| Formula | Case | Functional | Remark | Result |
|---|---|---|---|---|
| amorphous In-Ga-O with In:Ga = 1:1 | In atom (neighbours O at 2.14, 2.16, 2.22, 2.22 and 2.32 Å; H at 1.87 Å; nearest metal In at 3.17 Å; 1.87 Å from the defect) at interstitial H (charge -1; as H on metal; nearest metals In at 1.9 Å, In at 2.3 Å, In at 2.7 Å, In at 3.2 Å and Ga at 3.4 Å) | HSE06 on r2SCAN geometries | such values missed their lab check, which had only other elements; a learned potential made the glass; usually not the lowest form at this charge | ¹¹⁵In nuclear quadrupole coupling constant (C_Q) -186 MHz; EFG asymmetry parameter η 0.12 |
| amorphous indium gallium zinc oxide with an atomic ratio of In:Ga:Zn = 5:1:3 | In atom (bonded to 6 O and 1 H; to 5 O without the defect; 2.06 Å from the defect) at interstitial H (charge -1; as H on metal; nearest metals In at 1.9 Å, In at 2.1 Å, Ga at 2.2 Å, Zn at 3.0 Å and Zn at 3.1 Å) | r²SCAN | such values missed their lab check, which had only other elements; a learned potential made the glass; usually not the lowest form at this charge | ¹¹⁵In nuclear quadrupole coupling constant (C_Q) -162 MHz; EFG asymmetry parameter η 0.86 |
| amorphous indium gallium zinc oxide with an atomic ratio of In:Ga:Zn = 10:1:1 | In atom (neighbours O at 2.08, 2.13, 2.13 and 2.27 Å; H at 1.84 Å; nearest metal In at 3.31 Å; 1.84 Å from the defect) at an O vacancy holding one H (charge +1; as H on metal; the missing O was bonded to 4 In; nearest metals In at 2.1 Å, In at 2.2 Å, In at 2.3 Å, In at 2.6 Å and In at 3.5 Å) | HSE06 on r2SCAN geometries | such values missed their lab check, which had only other elements; a learned potential made the glass | ¹¹⁵In nuclear quadrupole coupling constant (C_Q) 75 MHz; EFG asymmetry parameter η 0.50 |
| amorphous indium gallium zinc oxide with an atomic ratio of In:Ga:Zn = 4:2:3 | In atom (bonded to 6 O; 3.94 Å from the defect) at an O vacancy holding two H (charge +2; as one H on metal and a hydroxyl; the missing O was bonded to 3 In; nearest metals In at 2.0 Å, In at 2.2 Å, In at 2.2 Å, Ga at 3.0 Å and Zn at 3.1 Å) | HSE06 on r2SCAN geometries | such values missed their lab check, which had only other elements; a learned potential made the glass | ¹¹⁵In nuclear quadrupole coupling constant (C_Q) -154 MHz |
| a-InGaZnO4 model prepared by cooling at 270 K/ps | In atom (bonded to 4 O and 1 H; to 5 O without the defect; 1.78 Å from the defect) at interstitial H (charge -1; as H on metal; nearest metals Zn at 1.7 Å, In at 1.8 Å, Ga at 2.5 Å, Zn at 3.3 Å and Zn at 3.3 Å) | HSE06 on r2SCAN geometries | such values missed their lab check, which had only other elements; a learned potential made the glass; usually not the lowest form at this charge; the sign means little, as η is near 1 | ¹¹⁵In nuclear quadrupole coupling constant (C_Q) -180 MHz |
| amorphous In-Ga-Zn oxide (In:Ga:Zn = 2:1:1) | In atom (bonded to 5 O; 3.63 Å from the defect) at interstitial H (charge -1; as a hydroxyl; nearest metals Zn at 2.5 Å, Zn at 2.6 Å, Ga at 2.7 Å, In at 2.8 Å and Ga at 3.0 Å) | HSE06 on r2SCAN geometries | such values missed their lab check, which had only other elements; a learned potential made the glass; the structure isn't a minimum in HSE06; metals trap two of the electrons, and in HSE06 such forms are almost never as stable as charge +1; includes a lasting rearrangement of the glass; the sign means little, as η is near 1 | ¹¹⁵In nuclear quadrupole coupling constant (C_Q) 179 MHz |
| amorphous In-Zn-O with In:Zn = 1:3 | In atom (bonded to 5 O; 2.18 Å from the defect) at an O vacancy (charge +2; the missing O was bonded to 1 In and 3 Zn; nearest metals Zn at 2.1 Å, In at 2.2 Å, Zn at 2.3 Å, Zn at 2.4 Å and In at 3.4 Å) | LAK on r2SCAN geometries | such values missed their lab check, which had only other elements; a learned potential made the glass; includes a lasting rearrangement of the glass | ¹¹⁵In nuclear quadrupole coupling constant (C_Q) 220 MHz |
| amorphous indium gallium zinc oxide with an atomic ratio of In:Ga:Zn = 5:1:6 | In atom (bonded to 6 O; to 5 O without the defect; 3.67 Å from the defect) at interstitial H (charge -1; as H on metal; nearest metals In at 1.9 Å, In at 2.0 Å, In at 2.2 Å, Zn at 2.9 Å and In at 3.5 Å) | r²SCAN | such values missed their lab check, which had only other elements; a learned potential made the glass; usually not the lowest form at this charge; includes a lasting rearrangement of the glass | ¹¹⁵In nuclear quadrupole coupling constant (C_Q) -129 MHz; EFG asymmetry parameter η 0.75 |
| amorphous indium gallium zinc oxide with an atomic ratio of In:Ga:Zn = 1:3:2 | In atom (bonded to 5 O; 3.57 Å from the defect) at an O vacancy holding one H (charge -1; as H on metal; the missing O was bonded to 2 Ga and 1 Zn; nearest metals Zn at 1.9 Å, Ga at 2.0 Å, Ga at 2.7 Å, Ga at 3.2 Å and In at 3.4 Å) | HSE06 on r2SCAN geometries | such values missed their lab check, which had only other elements; a learned potential made the glass; metals trap two of the electrons, and in HSE06 such forms are almost never as stable as charge +1 | ¹¹⁵In nuclear quadrupole coupling constant (C_Q) 189 MHz |
| amorphous In-Ga-O with In:Ga = 1:2 | In atom (bonded to 5 O at 2.07 to 2.21 Å), no defects, quench #2 | r2SCAN with semicore states | such values missed their lab check, which had only other elements; a learned potential made the glass | ¹¹⁵In nuclear quadrupole coupling constant (C_Q) -208 MHz |
| amorphous indium gallium zinc oxide with an atomic ratio of In:Ga:Zn = 3:2:1 | In atom (bonded to 5 O; 2.93 Å from the defect) at interstitial H (charge -1; as a hydroxyl; nearest metals In at 2.6 Å, In at 2.7 Å, In at 2.9 Å, In at 2.9 Å and Ga at 3.2 Å) | r²SCAN | such values missed their lab check, which had only other elements; a learned potential made the glass; it may ionize in a larger cell; metals trap two of the electrons, and in HSE06 such forms are almost never as stable as charge +1; the sign means little, as η is near 1 | ¹¹⁵In nuclear quadrupole coupling constant (C_Q) -193 MHz; EFG asymmetry parameter η 0.90 |
| amorphous In-Ga-Zn oxide (In:Ga:Zn = 2:3:1) | In atom (bonded to 6 O at 2.05 to 2.27 Å), defect-free, quenched sample 2 | LAK on r2SCAN geometries | such values missed their lab check, which had only other elements; a learned potential made the glass | ¹¹⁵In nuclear quadrupole coupling constant (C_Q) 218 MHz |
| amorphous In2O3 | In atom (bonded to 5 O; 3.65 Å from the defect) at an O vacancy holding one H (charge +1; as H on metal; the missing O was bonded to 3 In; nearest metals In at 2.3 Å, In at 2.7 Å, In at 2.8 Å, In at 2.8 Å and In at 3.6 Å) | r²SCAN | such values missed their lab check, which had only other elements; a learned potential made the glass | ¹¹⁵In nuclear quadrupole coupling constant (C_Q) 184 MHz; EFG asymmetry parameter η 0.81 |
| amorphous In-Zn-O with In:Zn = 5:1 | In atom (bonded to 5 O; 3.14 Å from the defect) at interstitial H (charge -1; as a hydroxyl; nearest metals In at 2.4 Å, In at 2.6 Å, In at 2.6 Å, In at 2.9 Å and In at 3.0 Å) | r²SCAN | such values missed their lab check, which had only other elements; a learned potential made the glass; it may ionize in a larger cell; metals trap two of the electrons, and in HSE06 such forms are almost never as stable as charge +1; includes a lasting rearrangement of the glass | ¹¹⁵In nuclear quadrupole coupling constant (C_Q) 252 MHz; EFG asymmetry parameter η 0.65 |
| amorphous indium gallium zinc oxide with an atomic ratio of In:Ga:Zn = 2:2:1 | In atom (with a share of the trapped electrons; neighbours O at 2.16, 2.17, 2.26 and 2.27 Å; nearest metal In at 2.79 Å; 3.98 Å from the defect) at interstitial H (charge -1; as a hydroxyl; nearest metals Zn at 2.4 Å, Zn at 2.5 Å, In at 2.8 Å, In at 2.9 Å and In at 2.9 Å) | LAK on r2SCAN geometries | such values missed their lab check, which had only other elements; a learned potential made the glass; metals trap two of the electrons, and in HSE06 such forms are almost never as stable as charge +1; includes a lasting rearrangement of the glass; the sign means little, as η is near 1 | ¹¹⁵In nuclear quadrupole coupling constant (C_Q) -282 MHz; EFG asymmetry parameter η 0.88 |
| amorphous In-Ga-Zn oxide (In:Ga:Zn = 2:1:2) | In atom (bonded to 5 O; 3.82 Å from the defect) at interstitial H (charge -1; as a hydroxyl; nearest metals In at 2.6 Å, In at 2.6 Å, Zn at 2.7 Å, Zn at 2.8 Å and Zn at 3.0 Å) | LAK on r2SCAN geometries | such values missed their lab check, which had only other elements; a learned potential made the glass; it may ionize in a larger cell; metals trap two of the electrons, and in HSE06 such forms are almost never as stable as charge +1; includes a lasting rearrangement of the glass | ¹¹⁵In nuclear quadrupole coupling constant (C_Q) 229 MHz |
| amorphous indium gallium zinc oxide with an atomic ratio of In:Ga:Zn = 1:1:2 | In atom (bonded to 5 O; 3.06 Å from the defect) at interstitial H (charge +1; as a hydroxyl; nearest metals Ga at 2.3 Å, Zn at 2.4 Å, Zn at 2.5 Å, Zn at 2.6 Å and In at 3.1 Å) | LAK on r2SCAN geometries | such values missed their lab check, which had only other elements; a learned potential made the glass | ¹¹⁵In nuclear quadrupole coupling constant (C_Q) -203 MHz |
| amorphous In-Ga-O with In:Ga = 3:1 | In atom (bonded to 6 O; 3.92 Å from the defect) at an O vacancy holding one H (charge +1; as H on metal; the missing O was bonded to 1 In and 2 Ga; nearest metals Ga at 2.1 Å, In at 2.3 Å, Ga at 2.7 Å, Ga at 3.3 Å and In at 3.5 Å) | LAK on r2SCAN geometries | such values missed their lab check, which had only other elements; a learned potential made the glass | ¹¹⁵In nuclear quadrupole coupling constant (C_Q) -183 MHz |
| amorphous In-Zn-O with In:Zn = 2:1 | In atom (bonded to 6 O; 2.75 Å from the defect) at interstitial H (charge +1; as a hydroxyl; nearest metals Zn at 2.3 Å, In at 2.6 Å, In at 2.7 Å, In at 2.8 Å and In at 2.8 Å) | r²SCAN | such values missed their lab check, which had only other elements; a learned potential made the glass | ¹¹⁵In nuclear quadrupole coupling constant (C_Q) -208 MHz; EFG asymmetry parameter η 0.11 |
| amorphous In-Ga-O with In:Ga = 2:1 | In atom (bonded to 7 O at 2.07 to 2.46 Å), no defects, quench #2 | LAK on r2SCAN geometries | such values missed their lab check, which had only other elements; a learned potential made the glass | ¹¹⁵In nuclear quadrupole coupling constant (C_Q) -288 MHz |
| amorphous indium gallium zinc oxide with an atomic ratio of In:Ga:Zn = 4:1:1 | In atom (bonded to 6 O; 3.82 Å from the defect) at interstitial H (charge -1; as H on metal; nearest metals In at 1.8 Å, In at 2.0 Å, In at 2.9 Å, In at 3.0 Å and Ga at 3.0 Å) | r²SCAN | such values missed their lab check, which had only other elements; a learned potential made the glass; usually not the lowest form at this charge | ¹¹⁵In nuclear quadrupole coupling constant (C_Q) 270 MHz; EFG asymmetry parameter η 0.59 |
| amorphous indium gallium zinc oxide with an atomic ratio of In:Ga:Zn = 1:2:1 | In atom (bonded to 5 O at 2.03 to 2.24 Å), no defects, quench #3 | r²SCAN | such values missed their lab check, which had only other elements; a learned potential made the glass | ¹¹⁵In nuclear quadrupole coupling constant (C_Q) 191 MHz; EFG asymmetry parameter η 0.29 |
| amorphous In-Zn-O with In:Zn = 1:1 | In atom (bonded to 5 O; 2.59 Å from the defect) at interstitial H (charge -1; as a hydroxyl; nearest metals In at 2.6 Å, In at 2.6 Å, Zn at 2.7 Å, In at 2.7 Å and In at 2.9 Å) | r²SCAN | such values missed their lab check, which had only other elements; a learned potential made the glass; it may ionize in a larger cell; metals trap two of the electrons, and in HSE06 such forms are almost never as stable as charge +1 | ¹¹⁵In nuclear quadrupole coupling constant (C_Q) -296 MHz; EFG asymmetry parameter η 0.51 |
| amorphous indium gallium zinc oxide with an atomic ratio of In:Ga:Zn = 3:1:2 | In atom (bonded to 6 O at 2.15 to 2.29 Å), no defects, quench #3 | r²SCAN | such values missed their lab check, which had only other elements; a learned potential made the glass | ¹¹⁵In nuclear quadrupole coupling constant (C_Q) -126 MHz; EFG asymmetry parameter η 0.81 |